Calculated properties

With DFT-PBEsol, we obtain for HfSnS4 [Cmmm] (+1.5% biaxial strain in the (001) plane) a longest S bond length in the first coordination shell of 2.681 angstrom and an ε⊥ (normal to the (001) plane) of -1.124 %.
Calculations on the Na-In compound NaIn3 [Pm-3m] (in the NaPb3 lattice) with rSCAN (remark: doubtful) yield a mean Fermi speed of 10.29 10⁵ m/s.
Calculations on the lead zinc telluride PbZnTe2 [P63mc] with rVV10 yield a B0 of 32 GPa.
Calculations on Ca2Ni3Ge2 [Pmma] with DFT-PBE yield a ΔHf of -0.51 eV/atom.
Calculations on the scandium gallium aluminum carbide Sc6GaAlC2 [P4/mmm] with DFT-r2SCAN (remark: doubtful) yield a density of states within about 0.2 eV of the Fermi energy of 0.122 states/eV per atom.
Calculations on ZnSiN2 (zinc silicon nitride) [P3m1] (+1% axial strain in the [0001] direction) with DFT (LDA) yield a CBM effective mass of 0.28 m_0.
With DFT-r2SCAN, we obtain for the lanthanum yttrium niobium oxide LaYNb2O8 [P2] ((100) plane strained biaxially by -0.75%) a CBM effective mass of 1.84 m_0.
Calculations on Y3In2N5 [R-3m] with DFT-PBE yield a C13 of 80.51 GPa, a C33 of 291.5 GPa, a C44 of 66.62 GPa, a Poisson's ratio νH in the Hill approximation of 0.278, a longitudinal sound velocity vl (polycrystalline) of 6.300 km/s and a S-wave velocity of the polycrystalline material of 3.491 km/s.
With DFT-PBE, we obtain for RhTe2 (rhodium ditelluride) [Pnnm] (+1% uniaxial deformation along [010], cell otherwise fixed) an energy relative to the unstrained structure of 1.173 meV per atom and a uniaxial normal stress (compression negative) of 1.483 GPa.
With DFT-PBEsol, we obtain for AsGa2Sb [P3m1] a ΔHf of -0.18 eV/atom.
Calculations on the magnesium cadmium oxide MgCd4O5 [R3m] with MACE-MPA-0 (machine-learned potential) yield a B0 of 92 GPa.
Calculations on a 2D sheet of tantalum titanium selenide Ta3TiSe8 with DFT (LDA) yield a work function Φ of 5.17 eV.